compound; space group; case; theory; result
Ta2NbC3; P-3m1; (10-10) surface, 11.0 Å film; PBE; "mean nearest-neighbour (NN) spacing 2.126 Å; vertical distance between the film's topmost and bottommost nuclei 9.746 Å; shortest interatomic distance 2.020 Å"
B2 CoAl (110) surface; -; thickness t = 12.1 Å; PBE; "mean nearest-neighbour (NN) spacing 2.445 Å; vertical distance between the film's topmost and bottommost nuclei 10.32 Å; shortest interatomic distance 2.403 Å"
TiCoSi (100) surface; Pnma, #62; thickness t = 12.1 Å; PBEsol; "mean nearest-neighbour (NN) spacing 2.328 Å; vertical distance between the film's topmost and bottommost nuclei 11.93 Å; shortest interatomic distance 2.172 Å"
TaSnSe4; P2/m, #10; 2D sheet, number of layers: 1; PBE+D3(BJ); "mean nearest-neighbour (NN) spacing 2.625 Å; separation of the outermost nuclei along the surface normal 3.145 Å; lattice parameter along the a axis 3.646 Å; lattice parameter b 6.747 Å"
Ni2In3 (0001) surface; P-3m1, #164; thickness t = 10.6 Å; PBEsol; "mean nearest-neighbour (NN) spacing 2.619 Å; vertical distance between the film's topmost and bottommost nuclei 8.946 Å; shortest interatomic distance 2.599 Å"
Pt3PdBi8 (0001) surface; R-3, #148; thickness t = 11.7 Å; PBE; "mean nearest-neighbour (NN) spacing 2.772 Å; vertical distance between the film's topmost and bottommost nuclei 10.14 Å; shortest interatomic distance 2.713 Å"
Sc2In2AlN5 (100) surface; C2/m, #12; thickness t = 9.1 Å; r²SCAN; "mean nearest-neighbour (NN) spacing 2.116 Å; vertical distance between the film's topmost and bottommost nuclei 8.182 Å; shortest interatomic distance 1.875 Å"
CuGaPCl (11-20) surface; R3m, #160; thickness t = 3.9 Å; PBE; "mean nearest-neighbour (NN) spacing 2.213 Å; vertical distance between the film's topmost and bottommost nuclei 2.598 Å; shortest interatomic distance 2.183 Å"
Nb4As3P; Cm; (010) surface, 5.1 Å film; r²SCAN; "mean nearest-neighbour (NN) spacing 2.502 Å; vertical distance between the film's topmost and bottommost nuclei 3.531 Å; shortest interatomic distance 2.396 Å"
CsRbGeF6 (110) surface; F-43m, #216; thickness t = 6.4 Å; PBE; "mean nearest-neighbour (NN) spacing 2.087 Å; vertical distance between the film's topmost and bottommost nuclei 5.285 Å; shortest interatomic distance 1.820 Å"
AuCu; -; (110)-cut slab, t ≈ 10 Å, outermost Au atoms replaced with Ir; PBEsol; "mean nearest-neighbour (NN) spacing 2.612 Å; nearest-neighbor distance between a substituted site and the rest of the film 2.542 Å"
orthorhombic SrRuO3 (001) surface; -; thickness t = 5.6 Å; PBE; "mean nearest-neighbour (NN) spacing 2.035 Å; vertical distance between the film's topmost and bottommost nuclei 4.907 Å; shortest interatomic distance 1.851 Å"
PdPtTe4O10; P-1, #2; 2D sheet, number of layers: 1; rVV10; "mean nearest-neighbour (NN) spacing 1.935 Å; separation of the outermost nuclei along the surface normal 6.124 Å; lattice parameter along the a axis 6.562 Å; lattice parameter b 6.695 Å"
Ta2W3Mo; Cmm2; (010) surface, 6.8 Å film; PBEsol; "mean nearest-neighbour (NN) spacing 2.703 Å; vertical distance between the film's topmost and bottommost nuclei 4.627 Å; shortest interatomic distance 2.668 Å"
CuPt-ordered Ga2PAs; R3m; (11-20) surface, 5.9 Å film; PBEsol; "mean nearest-neighbour (NN) spacing 2.366 Å; vertical distance between the film's topmost and bottommost nuclei 4.506 Å; shortest interatomic distance 2.321 Å"
InOCl; Pmmn, #59; 2D sheet, 2L; PBE+D3(BJ); "mean nearest-neighbour (NN) spacing 2.279 Å; separation of the outermost nuclei along the surface normal 13.77 Å; mean interlayer d-spacing 8.111 Å"